Calculated properties

NbSiSb (space group #129) by PBEsol => density of states N(E) averaged over approximately EF ± 0.2 eV 0.177 states/eV per atom